Al2GaInN3P (R3m, no. 160) (1/1 SL) was studied in r2SCAN meta-GGA, where its average volume per atom equals 14.1 A^3/atom.

Within v2-sregTM, Ta2CoAgCu4 (Pmm2) (1 + 1 superlattice) is found to have a DOS within ~0.4 eV of E_F of 0.581 states/eV per atom.

Within r2SCAN meta-GGA, WMoSiGe3 (Cm, no. 8) (2/2 SL) is found to have an enthalpy of formation of -0.07 eV/atom.

Within r2SCAN meta-GGA, ScCdMgN (P2/c, no. 13) (2/2 SL) is found to have a calculated VBM–CBM gap of 0.00 eV.

Within PET-OMat-S (machine-learned potential), NiCoMn2Si2 (Pmc2_1, no. 26) (1/1 SL) is found to have a Hill shear modulus of 84.30 GPa, a Hill-averaged Young's modulus of 214.2 GPa, a highest Gamma-point phonon wavenumber of the calculated cell of 423.3 1/cm, a VRH Poisson's ratio of 0.270, a polycrystalline longitudinal sound velocity of 6.387 km/s and a v_t (polycrystal) of 3.584 km/s.

CoIrMo2 (P4/mmm, no. 123) was studied in DFT (PBEsol), where its DOS within ~0.4 eV of E_F equals 0.709 states/eV per atom.

MgCaRb2Sb2 (P-4m2, no. 115) was studied in r2SCAN meta-GGA, where its Hill shear modulus equals 12.16 GPa, its Hill-averaged Young's modulus equals 30.69 GPa, its elastic modulus C11 equals 44.94 GPa, its elastic modulus C12 equals 9.62 GPa, its elastic modulus C13 equals 13.29 GPa and its elastic modulus C33 equals 32.57 GPa.

Within DFT-LDA, Ag2ScAlO4 (P2/m) (1 + 1 superlattice) is found to have a hole effective mass (harmonic mean over directions) of 0.879 mₑ.

Within HSE06 hybrid DFT, BaSiGe (P2/m, no. 10) (1/1 SL) (remark: doubtful: it includes the strain energy of another functional's geometry) is found to have an enthalpy of formation of -0.45 eV/atom.

Within DFT (PBEsol), AuCuRb2C4 (P4/mmm, no. 123) (3/3 SL) is found to have a strong-absorption edge at α = 10 × 10⁴ cm⁻¹ of 2.120 eV, a reflectance R at λ = 589 nm of 21.09 %, an index of refraction n for 589 nm light of 2.604, an imaginary part of the refractive index at 589 nm of 0.459, an index of refraction n for 193 nm light of 1.588 and an imaginary part of the refractive index at 193 nm of 0.425.

GaInCu2Ag2Sc2 (P-4m2, no. 115) (3/3 SL) was studied in r2SCAN meta-GGA, where its DOS within ~0.4 eV of E_F equals 0.348 states/eV per atom.

Within r2SCAN meta-GGA, V2KCsN4 (F-43m, no. 216) is found to have an average volume per atom of 17.7 A^3/atom.

Within HSE12s, AuBaP (I-4m2, no. 119) is found to have a DOS within ~0.4 eV of E_F of 0.180 states/eV per atom.

Within SevenNet-l3i5 (machine-learned potential), Zr2Mn2Zn6CuHg (R3m) (2 + 2 superlattice) is found to have an average volume per atom of 16.2 A^3/atom.

Within SCAN, SnMgPAs (Cc, no. 9) (remark: doubtful: it includes the strain energy of another functional's geometry) is found to have an enthalpy of formation of -0.37 eV/atom.

NbNaKCl2Br4 (C2/m, no. 12) (2/2 SL) was studied in DFT (PBEsol), where its DOS within ~0.4 eV of E_F equals 0.767 states/eV per atom.

Within r2SCAN meta-GGA, chalcopyrite zinc germanium arsenide (I-42d, no. 122) is found to have an enthalpy of formation of -0.23 eV/atom. Experiment gives it a formation enthalpy of -73.2 kJ/mol, or -0.19 eV/atom.

Within r2SCAN meta-GGA, AgInS2 (R-3m) is found to have a compression modulus of 76 GPa. When AgInS2 (chalcopyrite, I-42d) is measured, the bulk modulus is 54.1 GPa.

TaNb2SiGe (Pmc21) (4 + 4 superlattice) was studied in r2SCAN meta-GGA, where its mean bond length at the Ge site for 9-fold coordination equals 2.673 Å.

Within MACE-MPA-0 (machine-learned potential), CuPdSn (I4/mmm) is found to have an enthalpy of formation of -0.28 eV/atom.

Within r2SCAN meta-GGA, AuSn4Sb (R-3m) is found to have a DOS within ~0.4 eV of E_F of 0.428 states/eV per atom.

Within revTPSS, Ni2In-type AlZr2 is found to have a DOS within ~0.4 eV of E_F of 0.953 states/eV per atom.

VGe2 (vanadium digermanide) (I4/mmm, no. 139) was studied in r2SCAN+SOC, where its DOS within ~0.4 eV of E_F equals 0.446 states/eV per atom.

Sn2Ir (Fm-3m, no. 225) was studied in mBEEF, where its DOS within ~0.4 eV of E_F equals 0.404 states/eV per atom.

FeVTa2 (P4/mmm, no. 123) was studied in TASK (remark: doubtful), where its magnetic moment equals 0.06 μB/atom.

Within HSE06+D3, a freestanding sheet of LaFI2 is found to have an a-axis lattice constant of 4.288 Å, a mean nearest-neighbour distance of 2.900 Å and a separation of the outermost nuclei along the surface normal of 4.440 Å.

TiSnO4 (Pca21) (2 + 2 superlattice) was studied in DFT (PBEsol), where its strong-absorption edge at α = 10 × 10⁴ cm⁻¹ equals 3.052 eV, its reflectance R at λ = 589 nm equals 20.85 %, its index of refraction n for 589 nm light equals 2.680, its imaginary part of the refractive index at 589 nm equals 0.000, its index of refraction n for 193 nm light equals 2.146 and its imaginary part of the refractive index at 193 nm equals 0.996.

Within r2SCAN meta-GGA, RhZr2 (I4/mmm, no. 139) is found to have an average volume per atom of 19.3 A^3/atom.

Within DFT (PBEsol), ordered Mg2.5Cd2.5Y (Pmma, no. 51) (2/2 SL) is found to have a DOS within ~0.4 eV of E_F of 0.516 states/eV per atom.

Within optB88-vdW, Al2Ga6SrBa (P4mm, no. 99) (1/1 SL) is found to have a DOS within ~0.4 eV of E_F of 0.289 states/eV per atom.

Within r2SCAN meta-GGA, ordered Cr2Al0.5Ga0.5 (P4/mmm, no. 123) (1/1 SL) (remark: doubtful) is found to have an average volume per atom of 13.4 A^3/atom.

Within DFT (PBEsol), Nb2CaSrO6 (P4/mmm, no. 123) (2/2 SL) is found to have a DOS within ~0.4 eV of E_F of 0.244 states/eV per atom.